MgYScHfO6 (R3) was studied in r²SCAN+rVV10, where its energy of mixing from MgY2HfO6 and MgSc2HfO6 in the R3 structure equals 16.46 meV/atom.